Simulation summary

Compound; Symmetry; Case; Theory; Remark; Result
cubic Al₈SbAs₇; F4̄3m, No. 216; Ru substitutional on Al (Ru_Al), site 16e of an ordered alloy, neighbours 3×As and 1×Sb, ⟨d⟩ = 2.49 Å; DD-RSH-CAM; -; photoluminescence linewidth at 300 K for recombination of a conduction-band electron with the defect in charge state +1 0.26 eV
an O vacancy with added Cl near the interface of amorphous HfO2 on amorphous SiO2; -; 5.5 Å into the amorphous HfO2 from interface 1; HSE06; "one site in one model; includes a wider rearrangement of the stack; its depth differs with its charge; not checked against measurements"; binding energy Eb referenced to an isolated Cl atom, positive for a bound state, for the Fermi level at the conduction band minimum of amorphous HfO₂ 3.94 eV
substrate-free ZrO₂ film with a thickness of 6 cation layers, cut parallel to the (111) plane of the polar Pca21 crystal; -; polar axis c, with 1 × (OH⁻ added on the positive face and H⁺ added on the negative face), doped with 1 Ti for Zr per 46 Å² cell, dopants in the outermost cation layer at the polarization's positive face; LDA on r2SCAN+rVV10 geometries; "not checked against measurements; sensitive to the arrangement of H"; E_vac offset change vs. undoped film (P+ face minus P− face) 0.11 eV
reaction Ni(CH2CHCH2)(Cp)* → Ni(cyclo[CCHCHCHCH])(CH2CHCH2)* + H* on Ni-terminated δ-Ni2Si(100) (axes b < a < c) precovered with 2.9 N(CH3)2 per nm²; -; cell cross-section 1.05 nm^2; RPBE//rev-vdW-DF2; "the layer rearranges into a higher form than its reference, and a lower one may exist; it binds differently on the clean surface"; coverage-induced shift of the transition-state energy from its clean-surface value, both relative to the gas phase 1.68 eV
Ti_Zn-doped Zn₂SnO₄ (P₄₁₂₂) at 6.25% site fraction, 1.5×10²¹ Ti/cm³; -; ordered neutral dopants, site CN = 6 (O neighbors), undoped-host lattice (r2SCAN), site sym. 2, w/o SOC; HSE06 on r2SCAN geometries; "not checked against measurements; unreliable, as the coarse k-mesh may polarize the carriers falsely"; "difference in valence band edge energy between spin channels (minority minus majority) 0.001 eV; minority-minus-majority spin splitting of the conduction band minimum (CBM) -0.002 eV"
hydrolytic Si–Br bond cleavage by aqueous acid (H₃O⁺) in the Si(SiH₃)₃–Br cluster model of halogen-etched Si; -; 2 additional explicit H₂O, etchant at 1 mol L⁻¹, associative reaction path; LC-ωPBE-D3(BJ)/SMD//B3LYP-D4; "this method missed its lab check; rough, as its top isn't a saddle; probably too high, as the hydronium must stay beside the bond"; "Gibbs free energy of activation ΔG‡ at 25 °C for the greatest climb from the reactants or any previously reached minimum 79.2 kJ/mol; per-bond log10 TST rate (rate in s⁻¹) for 1 M etchant at T = 25 °C -1.1"
O atom in an interstitial position near the boundary between monoclinic ZrO₂(001) and amorphous SiO₂; -; 3.6 Å into the monoclinic ZrO2 from interface 1, bonded to 1 O + 3 Zr at charge +2, bonded to 3 Zr at charge -2; HSE06; "one site in one model; a metastable level; the defect moves or rebonds away from this site; its depth differs with its charge; this method missed its lab check; includes rebonding"; "vertical charge-transition level from -1 to 0, measured from the m-ZrO₂ valence-band maximum 0.06 eV; Franck-Condon shift in the final state of the -1 → 0 charge transition 2.66 eV; ΔQ = (Σ mi ΔR_i²)^½ between charge states 0 and -1 12.7 amu^½ Å"
metathesis reaction TiH₃Cl + SiH₄ → TiH₄ + SiH₃Cl in the gas phase; -; -; CCSD(T)//ωB97X-D3(BJ); not checked against measurements; ΔH of reaction at 298 K 137.5 kJ/mol
a-InGaO (In:Ga = 2:1); -; "O atom (bonded to 3 In; 3.43 Å from the defect) at an O vacancy (charge 0; the missing O was bonded to 4 In; nearest metals In at 1.7 Å, In at 1.9 Å, In at 2.3 Å, In at 2.4 Å and Ga at 3.5 Å)"; HSE06 on r2SCAN geometries; "such values missed their lab check; a learned potential made the glass; it may ionize in a larger cell"; oxygen-17 quadrupolar coupling C_Q 2.76 MHz
gaseous Ru(allyl)Cl(CO); -; name: (allyl)(carbonyl)chlororuthenium; binary-encounter-Bethe (BEB) theory on G0W0 levels//ωB97X-D3(BJ); not checked against measurements; "maximum total electron ionization cross section σ_max 20.4 Å²; electron energy at which the ionization cross section peaks 75 eV"
wurtzite GaN; P6₃mc, No. 186; Be substitutional on Ga next to a Zn substitutional on Ga (Be_Ga–Zn_Ga), charge -1, spin 1/2, about C1 symmetry, nucleus: Ga with 4 N at 1.93 to 1.96 Å, 1.96 Å from the atom with the most spin; HSE06; -; "⁶⁹Ga quadrupolar coupling constant CQ 6.32 MHz; η_EFG 0.83; spin density integrated over the atom's Voronoi cell -0.004 electrons; local s-channel spin population (PAW-sphere projection) -0.005 electrons; p-orbital spin population in the atom's PAW sphere -0.010 electrons; d-projected spin magnetization within the atom's PAW sphere 0.009 electrons"
reaction [CH₃][N]1[Si]2[N]([CH₃])[C]12[CH₃]* → cyclo[C(CH₃)N(CH₃)SiN(CH₃)]* on Ru(101̄1); -; -; harmonic transition-state theory on r2SCAN+rVV10//rev-vdW-DF2; "the same calculation in rev-vdW-DF2 missed its lab check on barriers; further bonds break past the saddle"; log10(k_−1/s⁻¹), reverse step, T = 300 °C 11.6